Relaxed structures from a DFT study of interstitial H near the interface of Al2O3 on Al0.25Ga0.75N(0001)

They can include metastable forms and reference structures, such as a clean host or a free molecule. Learned potentials proposed many of the starting structures, and made any amorphous part.

A periodic cell (Al71Ga56H5N75O79, charge -1), relaxed in HSE06:
286
Lattice="11.4785 0 0 -0.4415 11.47 0 -0.3357 -0.4538 23.5157" pbc="T T T"
N 5.573 3.184 0.004
N 2.527 4.003 0.097
N 10.956 4.794 0.137
N 7.843 5.492 0.075
N 0.81 10.095 0.074
N 0.327 1.677 0.165
N 8.713 2.4 0.159
N 4.712 6.312 0.184
N 6.924 8.594 0.185
N 6.552 0.148 0.276
N 1.736 7.079 0.296
N 10.046 7.843 0.335
N 3.946 9.341 0.262
N 9.115 10.918 0.329
Al 5.189 1.445 0.691
Ga 2.157 2.176 0.687
Ga 7.331 3.716 0.714
Ga 4.318 4.479 0.745
Ga 10.467 3.002 0.765
Ga 1.236 5.244 0.84
Ga 9.571 5.997 0.826
Ga 6.537 6.765 0.784
Ga 2.574 10.653 0.793
Ga 10.956 11.341 0.814
Al 8.28 0.714 0.883
Al 3.486 7.584 0.856
Ga 0.363 8.356 0.869
Ga 8.668 9.092 0.906
Al 5.668 9.838 0.865
N 5.234 1.337 2.584
N 2.057 2.152 2.617
N 10.483 2.972 2.713
N 7.351 3.716 2.704
N 4.324 4.562 2.667
N 6.53 6.804 2.738
N 3.394 7.588 2.742
N 5.668 9.878 2.75
N 2.564 10.731 2.748
N 8.251 0.673 2.761
N 1.257 5.284 2.784
N 9.608 6.008 2.777
N 0.4 8.312 2.807
N 8.726 9.084 2.822
N 10.938 11.357 2.754
Al 6.508 0.175 3.321
Ga 0.338 1.694 3.338
Ga 5.522 3.154 3.349
Ga 4.751 6.303 3.341
Al 3.477 1.087 3.379
Ga 8.701 2.48 3.355
Ga 2.619 3.893 3.369
Ga 10.963 4.741 3.384
Ga 7.816 5.484 3.36
Al 1.687 7.033 3.381
Ga 10.073 7.803 3.386
Ga 6.954 8.574 3.409
Ga 3.858 9.402 3.352
Ga 0.832 10.136 3.401
Ga 9.163 10.883 3.396
H 3.876 2.649 4.011
N 6.516 0.178 5.236
N 3.389 0.842 5.328
N 0.315 1.719 5.31
N 8.789 2.472 5.321
N 5.689 3.222 5.334
N 2.516 3.998 5.346
N 7.814 5.547 5.32
N 4.794 6.307 5.31
N 1.661 7.039 5.286
N 10.033 7.837 5.341
N 3.84 9.375 5.31
N 10.919 4.707 5.351
N 6.987 8.56 5.364
N 0.818 10.119 5.354
N 9.17 10.836 5.354
Ga 8.279 0.68 5.919
Ga 5.162 1.433 5.901
Ga 2.108 2.187 5.945
Al 10.509 2.953 5.943
Ga 7.433 3.736 5.932
Ga 4.319 4.49 5.889
Ga 9.601 6.025 5.919
Al 6.527 6.8 5.908
Ga 3.432 7.571 5.912
Ga 0.344 8.326 5.936
Al 8.733 9.084 5.931
Ga 5.628 9.87 5.909
Al 2.544 10.603 5.946
Ga -0.087 -0.079 5.958
Ga 1.211 5.26 5.96
N 4.273 4.493 7.843
N 6.534 6.804 7.803
N 8.754 9.096 7.833
N -0.056 -0.053 7.925
N 8.286 0.703 7.887
N 5.164 1.44 7.867
N 2.058 2.223 7.939
N 10.503 2.902 7.863
N 7.451 3.702 7.894
N 1.246 5.229 7.948
N 9.619 6.011 7.869
N 3.435 7.616 7.875
N 0.347 8.313 7.893
N 5.586 9.874 7.866
N 2.564 10.588 7.851
Ga 5.632 3.233 8.434
Ga 4.759 6.292 8.414
Ga 6.961 8.616 8.434
Ga 6.503 0.19 8.501
Ga 3.397 0.914 8.503
Al 0.334 1.687 8.542
Al 8.755 2.446 8.462
Al 2.572 3.968 8.475
Ga 10.906 4.716 8.505
Ga 7.844 5.523 8.47
Ga 1.68 7.053 8.509
Ga 10.059 7.79 8.504
Al 3.86 9.37 8.474
Ga 0.807 10.09 8.54
Ga 9.196 10.885 8.495
N 8.781 2.466 10.35
N 4.773 6.277 10.339
N 5.607 3.268 10.379
N 2.655 3.979 10.395
N 7.814 5.537 10.424
N 6.942 8.696 10.375
N 3.86 9.41 10.374
N 9.219 10.881 10.447
N 6.466 0.203 10.469
N 3.371 0.887 10.484
N 0.306 1.679 10.501
N 10.875 4.696 10.482
N 1.697 7.028 10.49
N 10.065 7.757 10.456
N 0.852 10.041 10.51
Ga 7.407 3.713 10.913
Ga 1.236 5.197 10.886
Ga 5.126 1.511 11.021
Al 10.461 2.93 11.043
Al 4.386 4.558 10.983
Ga 6.507 6.866 10.958
Ga 3.499 7.594 10.972
Ga 8.751 9.105 10.996
Al 5.598 9.906 10.988
Ga 8.286 0.684 11.056
Ga 2.09 2.227 11.059
Ga 0.342 8.253 11.146
Al 2.557 10.599 11.11
Ga -0.057 -0.186 11.181
Ga 9.541 6.008 11.172
H 8.327 0.71 12.596
O 1.156 4.985 12.72
O 6.608 7.348 12.725
O 5.34 9.906 12.731
O 4.743 2.019 12.849
O 7.339 3.365 12.751
O 4.738 4.757 12.755
O 3.886 7.479 12.776
O 9.077 8.959 12.822
O 10.41 2.972 12.872
O 2.597 10.785 12.912
O 1.884 2.424 12.989
O 9.008 6.113 13.011
O -0.237 10.725 12.991
O 0.24 7.872 13.053
Al 5.695 3.38 13.626
Al 8.167 7.647 13.556
Al 8.76 2.85 13.748
Al 0.52 3.553 13.662
Al 5.331 8.292 13.694
Al 4.002 6.039 13.796
Al 0.839 6.366 13.784
Al 4.172 10.732 13.835
Al 10.583 9.193 13.944
Al 3.332 2.158 13.984
Al 1.144 11.153 14.188
O 8.695 1.279 14.621
O -0.365 5.358 14.599
O 2.417 6.166 14.644
O 5.549 0.4 14.818
Al 9.335 5.707 14.798
O 6.975 8.561 14.752
O 4.159 3.52 14.853
O 5.113 6.777 14.913
O 4.255 9.304 14.869
O 3.106 0.687 14.998
O 9.027 3.956 15.049
O 9.597 7.605 14.99
O 0.446 0.801 15.059
O 6.698 2.91 15.085
O 0.753 9.65 15.124
O 9.486 10.196 15.112
Al 10.174 0.448 15.254
Al 7.051 1.083 15.435
O 0.848 3.351 15.395
O 7.526 5.851 15.536
Al 8.019 9.539 15.836
Al 6.518 7.239 16.007
Al 7.506 4.137 16.185
Al -0.114 4.74 16.325
Al 4.519 0.753 16.359
Al 2.365 6.346 16.415
O 7.279 11.007 16.401
Al 0.556 1.928 16.555
Al 4.362 3.854 16.596
Al 4.035 9.027 16.559
O 2.519 8.098 16.719
O 10.314 1.286 16.772
O 9.752 5.693 16.814
Al 0.993 9.105 16.771
O 0.75 6.138 16.862
Al 9.649 7.473 16.912
O 6.161 1.329 17.035
O 7.991 8.174 16.977
O 3.826 2.262 17.149
O 5.94 4.413 17.239
O 5.316 7.945 17.22
O 3.278 5.113 17.284
O 10.81 8.777 17.299
O 3.959 10.658 17.295
O -0.2 3.409 17.546
O 8.5 3.702 17.664
Al 7.173 0.279 17.927
Al 9.619 2.384 17.949
O 1.504 1.317 17.986
O 1.565 9.801 18.357
O 8.496 1.1 18.64
Al 9.086 5.245 18.557
Al 3.289 2.244 18.839
O 9.728 7.122 18.856
Al 5.068 7.588 18.946
Al 10.284 9.209 18.977
Al 1.523 -0.086 19.093
Al 5.897 4.553 19.068
O 5.907 10.7 19.083
O 2.106 3.594 19.206
Al 2.928 5.223 19.241
O 3.738 8.732 19.244
O 8.686 10.017 19.21
Al 4.085 10.567 19.214
O -0.634 10.924 19.18
Al 0.275 3.373 19.334
O 4.65 5.926 19.296
O 1.686 6.566 19.352
O 3.399 0.522 19.458
O 10.557 2.066 19.477
O 4.792 3.203 19.533
O 10.651 4.854 19.47
Al 1.943 8.368 19.529
Al 9.847 0.394 19.567
O 7.54 5.121 19.575
Al -0.185 6.574 19.693
Al 7.114 9.6 19.725
O 6.497 8.012 19.804
O 0.119 8.425 19.955
O 1.584 -0.352 21.006
O 6.721 2.023 21.201
O 0.541 3.544 21.208
O 3.047 5.044 21.16
O 3.978 10.527 21.175
O 9.283 0.526 21.289
O 2.049 8.589 21.344
O 3.392 2.204 21.394
Al 5.229 2.862 21.438
O 5.794 4.696 21.407
Al 3.176 0.375 21.544
O 8.942 3.77 21.484
Al 7.593 5.045 21.529
O 10.805 6.28 21.455
O 7.239 9.671 21.491
O 8.017 6.844 21.61
O 4.818 7.575 21.584
O 10.024 9.194 21.625
Al 0.48 9.521 21.644
Al 2.236 3.563 21.742
Al 8.325 2.043 21.785
Al 10.595 4.464 21.75
Al 4.465 5.827 21.843
Al 6.623 7.993 21.763
Al 3.665 8.932 21.918
Al 9.628 7.457 22.028
Al 8.747 10.393 22.03
H -0.055 1.192 22.664
H 6.275 -0.355 22.771
H 1.367 6.638 22.794
N 3.154 0.437 23.502

A periodic cell (Al142Ga112H9N150O158, charge +1), relaxed in HSE06:
571
Lattice="11.037 11.47 0 -11.92 11.47 0 -0.3357 -0.4538 23.5157" pbc="T T T"
N 3.046 12.355 0.019
N 5.129 14.649 0.046
N 2.515 3.995 0.096
N -0.533 4.79 0.119
N -3.638 5.489 0.071
N 0.798 10.086 0.066
N -3.188 13.856 0.143
N 2.079 15.468 0.119
N -0.985 16.26 0.11
N -4.08 16.982 0.055
N 0.35 21.562 0.061
N 0.357 1.683 0.21
N 4.703 6.308 0.187
N -4.557 8.581 0.187
N 6.914 8.594 0.19
N -0.084 13.146 0.205
N 8.279 13.867 0.158
N 4.264 17.76 0.205
N 1.732 7.078 0.288
N -1.44 7.84 0.327
N -7.535 9.33 0.252
N 3.943 9.333 0.253
N -2.366 10.919 0.328
N 9.111 10.923 0.332
N -5.375 11.598 0.304
N 6.09 11.634 0.324
N 1.285 18.551 0.28
N -1.889 19.318 0.323
N -6.325 14.628 0.542
Al -6.767 12.814 0.718
Al 4.727 12.929 0.732
Ga -9.74 13.645 0.73
Ga 1.741 13.648 0.728
Ga -4.472 15.215 0.675
Ga 6.901 15.185 0.691
Ga -1.009 3.003 0.759
Ga 4.244 4.536 0.752
Ga 1.206 5.255 0.81
Ga -1.914 5.998 0.811
Ga -4.944 6.754 0.781
Ga -8.927 10.612 0.757
Ga 2.561 10.627 0.762
Ga -0.524 11.334 0.811
Ga -1.432 14.468 0.756
Ga 3.871 15.933 0.767
Ga 0.771 16.722 0.801
Ga -2.346 17.48 0.811
Ga -5.386 18.241 0.788
Al 3.038 19.04 0.846
Ga -0.97 22.81 0.814
Al 3.478 7.589 0.852
Ga 0.35 8.351 0.858
Ga -2.814 9.087 0.9
Ga 8.66 9.097 0.903
Al -5.812 9.808 0.87
Al 5.659 9.84 0.866
Al -3.638 12.178 0.889
Al 7.836 12.189 0.887
Ga -0.094 19.822 0.85
Ga -6.295 14.634 2.56
N -0.967 2.967 2.711
N 4.272 4.523 2.745
N -4.961 6.791 2.737
N 6.515 6.792 2.744
N 3.396 7.56 2.74
N -8.941 10.661 2.72
N 2.545 10.668 2.723
N -6.772 12.768 2.68
N 4.724 12.862 2.676
N -9.762 13.637 2.706
N 1.707 13.638 2.703
N -1.409 14.433 2.711
N -4.47 15.207 2.715
N 6.951 15.192 2.69
N 3.866 15.958 2.727
N 2.949 19.027 2.734
N 1.234 5.296 2.763
N -1.873 6.011 2.765
N 0.389 8.303 2.798
N -2.758 9.087 2.818
N 8.717 9.089 2.818
N -5.82 9.875 2.755
N 5.654 9.889 2.752
N -0.536 11.367 2.754
N 10.942 11.37 2.755
N -3.688 12.151 2.768
N 7.794 12.151 2.764
N 0.787 16.769 2.756
N -2.317 17.484 2.767
N -0.058 19.774 2.791
Ga -7.618 9.36 3.35
Al 6.055 11.653 3.342
Al 2.997 12.4 3.339
Ga 5.19 14.662 3.321
Ga 2.101 15.445 3.345
Ga 0.359 1.696 3.359
Ga 2.537 3.97 3.372
Ga -0.538 4.745 3.385
Ga -3.653 5.497 3.36
Ga 4.748 6.29 3.379
Al 1.678 7.041 3.38
Ga -1.414 7.802 3.386
Ga -4.527 8.565 3.41
Ga 6.946 8.579 3.411
Ga 3.861 9.369 3.352
Ga 0.804 10.113 3.401
Ga -2.318 10.883 3.398
Ga 9.156 10.889 3.397
Al -5.416 11.628 3.363
Al -8.493 12.384 3.358
Ga -0.077 13.164 3.358
Ga -3.18 13.934 3.383
Ga 8.287 13.943 3.357
Ga -0.977 16.214 3.384
Ga -4.091 16.978 3.386
Ga 4.305 17.75 3.352
Al 1.233 18.511 3.373
Ga -1.858 19.276 3.385
Ga 0.357 21.579 3.4
H -6.203 14.767 4.527
N 6.078 11.647 5.242
N 0.313 1.721 5.316
N -2.698 2.474 5.316
N 2.54 3.975 5.321
N -0.555 4.705 5.344
N -3.67 5.541 5.313
N -6.687 6.313 5.31
N 4.792 6.318 5.332
N 1.664 7.032 5.279
N -1.445 7.835 5.337
N -7.642 9.386 5.301
N 3.837 9.389 5.303
N -10.657 10.126 5.345
N 0.823 10.125 5.346
N 9.17 10.838 5.348
N -5.398 11.645 5.26
N -8.519 12.365 5.273
N 2.961 12.366 5.256
N -0.128 13.188 5.316
N -3.133 13.942 5.339
N 5.201 14.682 5.279
N 2.1 15.445 5.298
N -0.996 16.174 5.345
N -4.107 17.017 5.337
N 1.22 18.504 5.272
N -1.886 19.31 5.336
N -4.49 8.557 5.36
N 6.985 8.559 5.361
N -2.308 10.837 5.351
N -6.266 14.698 5.528
Al -0.978 2.956 5.95
Ga -4.067 3.731 5.919
Ga -1.879 6.024 5.925
Al -4.951 6.8 5.912
Al 6.53 6.81 5.931
Ga -8.052 7.578 5.915
Ga 3.421 7.592 5.926
Ga 0.345 8.326 5.941
Al -2.744 9.082 5.936
Al 8.733 9.086 5.935
Ga -5.847 9.855 5.922
Ga 5.63 9.87 5.918
Al -8.934 10.623 5.933
Al 2.549 10.634 5.928
Ga -3.631 12.144 5.947
Ga 7.841 12.149 5.927
Ga -6.756 12.849 5.949
Ga 4.733 12.898 5.902
Ga 1.657 13.661 5.947
Ga 3.876 15.974 5.891
Ga -2.306 17.504 5.933
Ga -0.094 19.796 5.938
Ga -0.093 -0.082 5.965
Ga 2.09 2.189 5.965
Ga 4.275 4.55 5.957
Ga 1.21 5.256 5.962
Ga -0.531 11.386 5.967
Al -1.405 14.424 5.959
Ga -4.436 15.224 5.999
Ga 0.782 16.722 5.951
N -4.945 6.805 7.799
N 6.535 6.808 7.814
N -2.724 9.098 7.831
N 8.753 9.099 7.83
N -8.912 10.606 7.83
N 2.567 10.609 7.828
N 3.829 15.965 7.832
N -0.057 -0.051 7.921
N 2.058 2.227 7.937
N -0.98 2.905 7.861
N -4.041 3.7 7.871
N 4.263 4.505 7.878
N 1.249 5.227 7.936
N -1.861 6.011 7.866
N -8.045 7.621 7.867
N 3.431 7.626 7.877
N 0.349 8.316 7.889
N -5.892 9.874 7.867
N 5.585 9.877 7.865
N -0.497 11.419 7.924
N -3.633 12.176 7.9
N 7.843 12.175 7.885
N -6.76 12.909 7.885
N 4.719 12.916 7.853
N 1.62 13.698 7.924
N -1.415 14.375 7.869
N -4.464 15.176 7.926
N 0.812 16.696 7.927
N -2.297 17.485 7.872
N -0.091 19.785 7.886
Ga -6.72 6.297 8.415
Ga 4.759 6.312 8.436
Ga -4.515 8.614 8.442
Ga 6.963 8.624 8.447
Ga 5.186 14.706 8.44
Al 0.327 1.688 8.549
Al -2.73 2.449 8.46
Al 2.564 3.971 8.502
Ga -0.575 4.718 8.51
Ga -3.638 5.522 8.469
Ga 1.678 7.055 8.515
Ga -1.42 7.792 8.508
Al -7.621 9.375 8.471
Al 3.856 9.383 8.474
Ga -10.671 10.094 8.537
Ga 0.811 10.094 8.54
Ga -2.279 10.883 8.509
Ga 9.194 10.887 8.502
Ga -5.413 11.655 8.521
Ga 6.06 11.664 8.504
Ga -8.529 12.387 8.526
Ga 2.957 12.393 8.512
Al -0.104 13.158 8.548
Al -3.157 13.913 8.487
Ga -6.29 14.707 8.461
Al 2.133 15.44 8.48
Ga -1.007 16.19 8.511
Ga -4.07 17.007 8.494
Ga 1.24 18.523 8.508
Ga -1.858 19.269 8.509
N -2.702 2.471 10.343
N -6.707 6.278 10.335
N 4.77 6.286 10.348
N 2.65 3.979 10.405
N -3.666 5.537 10.417
N -4.537 8.697 10.375
N 6.94 8.701 10.379
N -7.622 9.412 10.365
N 3.855 9.417 10.37
N 9.216 10.884 10.448
N -3.133 13.936 10.364
N -6.312 14.74 10.389
N 5.164 14.741 10.376
N 2.214 15.45 10.391
N -4.105 17.013 10.433
N 0.302 1.681 10.498
N -0.603 4.699 10.48
N 1.695 7.029 10.487
N -1.415 7.759 10.455
N -10.629 10.044 10.5
N 0.853 10.044 10.505
N -2.259 10.883 10.454
N -5.453 11.673 10.477
N 6.022 11.678 10.465
N -8.552 12.36 10.489
N 2.93 12.363 10.481
N -0.13 13.151 10.498
N -1.039 16.171 10.481
N 1.255 18.499 10.481
N -1.854 19.235 10.454
Ga -4.073 3.716 10.917
Ga 1.232 5.202 10.897
Ga -4.507 15.188 10.92
Ga 0.799 16.671 10.893
Al -1.023 2.932 11.043
Al 4.385 4.565 10.987
Ga -4.973 6.865 10.961
Ga 6.505 6.871 10.969
Ga -7.981 7.596 10.972
Ga 3.494 7.603 10.979
Ga -2.728 9.106 11.002
Ga 8.749 9.109 11.004
Al -5.883 9.903 10.99
Al 5.595 9.911 10.99
Ga -6.793 12.98 11.029
Ga 4.685 12.985 11.028
Al -1.45 14.404 11.047
Al 3.944 16.032 10.987
Ga 2.082 2.227 11.069
Ga 0.34 8.257 11.147
Al -8.925 10.595 11.106
Al 2.555 10.604 11.113
Ga -3.631 12.153 11.07
Ga 7.842 12.16 11.057
Ga 1.65 13.701 11.068
Ga -0.098 19.727 11.145
Ga -1.941 6.011 11.173
Ga -11.98 11.284 11.184
Ga -0.496 11.287 11.187
Ga -2.373 17.487 11.173
H -3.595 12.177 12.61
H 7.881 12.188 12.597
O 1.152 4.99 12.726
O -4.874 7.349 12.724
O 6.601 7.351 12.732
O -6.15 9.901 12.728
O 5.332 9.911 12.73
O -4.573 14.836 12.75
O 6.896 14.84 12.75
O -7.166 16.241 12.745
O 0.726 16.46 12.723
O -7.6 7.476 12.775
O 3.878 7.483 12.78
O -2.403 8.961 12.824
O -7.177 13.491 12.843
O 4.302 13.491 12.847
O 4.296 16.229 12.754
O -2.849 20.428 12.825
O -1.074 2.978 12.87
O -8.893 10.769 12.898
O 2.592 10.793 12.909
O -1.498 14.448 12.871
O 1.874 2.424 12.989
O -2.474 6.115 13.008
O 0.238 7.878 13.05
O -0.237 10.733 12.995
O 1.443 13.897 12.993
O -2.903 17.593 13.002
O -0.198 19.344 13.045
O -0.686 22.191 12.99
Al -3.316 7.651 13.556
Al -6.223 14.857 13.611
Al 5.254 14.854 13.627
Al -3.763 19.118 13.56
Al 0.512 3.559 13.66
Al -6.153 8.292 13.693
Al 5.322 8.299 13.694
Al -3.146 14.318 13.737
Al 0.085 15.031 13.669
Al -2.723 2.853 13.752
Al 4 6.038 13.797
Al 0.837 6.375 13.786
Al -7.321 10.73 13.826
Al 4.165 10.739 13.834
Al 3.557 17.507 13.8
Al 0.408 17.845 13.782
Al -0.897 9.198 13.944
Al -1.345 20.653 13.948
Al -8.591 13.627 13.97
Al 2.892 13.628 13.985
Al -10.337 11.14 14.178
Al 1.143 11.156 14.194
O -0.366 5.371 14.605
O 2.413 6.171 14.648
O 8.254 12.75 14.622
O -3.216 12.758 14.626
O -0.793 16.833 14.6
O 1.975 17.638 14.656
Al -2.147 5.71 14.794
O -4.508 8.562 14.753
O 6.97 8.57 14.753
O -6.354 11.86 14.798
O 5.107 11.872 14.818
O -7.775 15.014 14.81
Al -2.568 17.186 14.775
O -6.369 6.781 14.914
O 5.107 6.781 14.918
O -7.235 9.306 14.865
O 4.244 9.309 14.865
O 3.718 14.992 14.851
O -1.889 7.604 14.992
O -8.799 12.134 14.964
O 2.665 12.155 14.996
O -2.882 15.433 15.033
O -2.301 19.08 14.985
O 0.448 0.795 15.06
O -2.446 3.958 15.054
O 0.751 9.649 15.127
O -1.993 10.195 15.116
O 9.482 10.193 15.118
O 0.004 12.268 15.079
O -5.227 14.383 15.075
O 6.262 14.382 15.082
O 0.31 21.115 15.125
Al -1.747 11.916 15.267
Al 9.729 11.912 15.25
O 0.836 3.354 15.394
Al -4.863 12.559 15.423
Al 6.608 12.557 15.433
O 0.4 14.821 15.407
O -3.953 5.852 15.538
O -4.372 17.346 15.488
Al -3.463 9.54 15.833
Al 8.01 9.547 15.84
Al -4.964 7.24 16.006
Al 6.518 7.243 15.996
Al -4.395 15.627 16.133
Al -3.973 4.139 16.184
Al -0.124 4.745 16.328
Al -7.385 12.202 16.317
Al -0.556 16.211 16.328
Al 2.358 6.349 16.415
O -4.195 11.013 16.397
O 7.276 11.014 16.409
Al 4.076 12.224 16.355
Al 1.917 17.812 16.425
Al 0.533 1.934 16.529
Al -7.562 15.335 16.542
Al -7.45 9.02 16.551
Al 4.029 9.033 16.552
Al 0.104 13.4 16.565
Al 3.914 15.323 16.593
O -8.965 8.095 16.737
O 2.516 8.099 16.735
O -1.166 1.283 16.773
O -1.729 5.695 16.828
Al 0.988 9.111 16.775
O -1.615 12.751 16.791
O -2.172 17.165 16.817
Al 0.55 20.576 16.772
O 0.751 6.127 16.884
Al -1.838 7.475 16.909
O 0.304 17.603 16.885
Al -2.266 18.947 16.895
O -3.493 8.178 16.982
O -5.77 12.798 17.023
O 5.713 12.809 17.033
O -8.112 13.726 17.043
O -3.925 19.642 16.973
O 3.372 13.73 17.141
O -5.983 15.951 17.131
O -6.169 7.945 17.222
O 5.317 7.959 17.217
O 5.492 15.88 17.236
O 3.271 5.099 17.279
O -0.672 8.774 17.306
O -7.531 10.659 17.29
O 3.952 10.662 17.299
O 2.83 16.578 17.296
O -1.108 20.246 17.306
O -0.2 3.407 17.551
O -0.661 14.885 17.555
O -2.982 3.703 17.669
O -3.446 15.184 17.652
Al -1.866 2.382 17.948
Al -4.755 11.748 17.914
Al 6.722 11.761 17.928
Al -2.322 13.864 17.949
O -10.394 12.782 17.97
O 1.055 12.806 18.016
O -9.908 9.807 18.365
O 1.559 9.807 18.364
Al -2.836 16.724 18.544
Al -2.405 5.248 18.559
O 8.049 12.575 18.649
Al -8.806 13.649 18.641
O -3.455 12.588 18.654
Al 2.815 13.706 18.818
O -1.758 7.119 18.87
Al -6.417 7.582 18.943
Al 5.064 7.615 18.938
Al -6.021 16.1 18.912
O -2.194 18.588 18.864
Al -1.206 9.208 18.979
Al -1.651 20.669 18.977
O -5.583 10.708 19.08
O 5.897 10.718 19.091
Al -10.413 11.367 19.108
Al 1.071 11.385 19.108
Al 5.442 16.014 19.055
O 2.096 3.573 19.199
Al 2.929 5.215 19.209
O -2.806 10.024 19.211
O 8.679 10.021 19.225
Al -7.404 10.57 19.196
Al 4.077 10.579 19.212
O -0.643 10.924 19.196
O 1.654 15.063 19.223
Al 2.481 16.688 19.247
O -1.081 22.39 19.179
Al 0.256 3.38 19.338
O 4.654 5.944 19.273
O -7.741 8.732 19.262
O 3.734 8.743 19.265
O -7.121 14.722 19.344
Al -0.174 14.827 19.335
O 4.202 17.391 19.308
O 1.687 6.559 19.356
O 1.237 18.032 19.367
O -0.913 2.055 19.475
O -0.843 4.846 19.497
Al 1.939 8.367 19.524
O -8.526 12.029 19.463
O 2.946 11.996 19.475
O -1.387 13.537 19.483
O 4.336 14.666 19.536
O -1.293 16.309 19.505
Al 1.5 19.833 19.528
O -3.955 5.115 19.578
Al -2.091 11.863 19.557
Al 9.398 11.86 19.567
O -4.417 16.607 19.551
Al -0.187 6.576 19.691
Al -4.38 9.604 19.723
Al 7.101 9.622 19.735
Al -0.63 18.041 19.696
O -4.994 8.013 19.809
O 6.485 8.031 19.812
O 0.116 8.426 19.957
O -0.327 19.902 19.96
O -10.331 11.14 21.01
O 1.137 11.12 21.025
Al -6.723 14.361 21.043
O 3.057 5.027 21.136
O 0.553 3.534 21.211
O -7.5 10.536 21.171
O 3.976 10.531 21.193
O 6.265 13.478 21.229
O 0.088 14.993 21.219
O 2.593 16.508 21.178
O -9.435 8.601 21.344
O 2.042 8.582 21.346
O -2.675 11.994 21.28
O 8.844 11.999 21.293
O -5.284 13.476 21.3
O 2.953 13.671 21.432
Al 4.773 14.326 21.422
O -6.163 16.098 21.437
O 5.342 16.15 21.427
O -2.545 3.763 21.479
Al -3.896 5.038 21.515
O -0.666 6.283 21.459
O -4.256 9.67 21.496
O 7.225 9.681 21.506
Al -8.719 11.858 21.526
O -8.407 13.714 21.451
O -3.027 15.228 21.463
Al -4.359 16.514 21.498
O -1.126 17.753 21.457
O -3.468 6.836 21.607
O -6.665 7.559 21.601
O 4.815 7.554 21.593
O -1.467 9.193 21.622
Al 0.469 9.514 21.63
Al 2.734 11.844 21.551
O -3.924 18.308 21.599
O -1.909 20.666 21.623
Al 0.027 20.992 21.626
Al 2.252 3.557 21.729
Al -0.89 4.463 21.719
Al 1.785 15.023 21.748
Al -1.353 15.928 21.7
Al 4.46 5.812 21.836
Al -4.861 7.984 21.754
Al 6.613 8 21.757
Al -3.624 13.499 21.766
Al 7.881 13.509 21.779
Al -7.812 8.927 21.898
Al 3.662 8.924 21.901
Al 4.017 17.281 21.852
Al -1.858 7.453 22.015
Al -2.744 10.389 22.022
Al 8.74 10.397 22.029
Al -2.31 18.927 22.011
H 0.012 1.206 22.706
H -0.423 12.673 22.701
H 1.361 6.652 22.785
H -5.667 11.107 22.797
H 5.782 11.161 22.816
H 0.92 18.119 22.777
N -8.779 11.895 23.505
